First-principles data

Calculations on tetragonal GeSeS in I4̄2d with DFT-PBEsol yield a shear elastic modulus of 2 GPa and a tensile modulus of 5 GPa. With r2SCAN+rVV10, we obtain for cubic Ca₂AuBi in Fm3̄m a shear elastic modulus of 28 GPa and a tensile modulus of 71 GPa. Calculations on rhombohedral MoO₂F₂ in R32 with DFT-r2SCAN yield a shear elastic modulus of 9 GPa and a tensile modulus of 22 GPa. Calculations on MnRhZr2Te2 in P-4m2 with r2SCAN+rVV10 yield a shear elastic modulus of 68 GPa and a tensile modulus of 176 GPa.